Task: estimate the rev-vdW-DF2 result for AlCl adsorbed on Rh(100) (remark: this method missed its lab check on binding energies).
Answer: harmonic free energy of adsorption at 10 Pa (200 °C) -2.60 eV, harmonic free energy of adsorption at 10 Pa (300 °C) -2.36 eV and harmonic free energy of adsorption at 10 Pa (400 °C) -2.13 eV